compound; symmetry; theory; result
BeCu2TiTe4; I-4; PET-MAD-S 1.6 (machine-learned potential); lowest zone-center optical phonon frequency (negative if imaginary) 53.86 1/cm
Ir4Mg3Si; I4/mmm; PET-MAD-S 1.6 (machine-learned potential); ΔHf -0.54 eV per atom